Task: estimate the LDA result for intermetallic WCu7 [#225].
Answer: electronic density of states near the Fermi level (within about 0.2 eV) 1.040 states/eV per atom